DFT results

BEEF-vdW run on orthorhombic Cu1 Pd3 Y4 in Pmm2, Sc_Y (next to 7 Pd), 1 out of 16 (remark: doubtful: it includes the strain energy of another functional's geometry) finished: ΔE_sub = 0.28 eV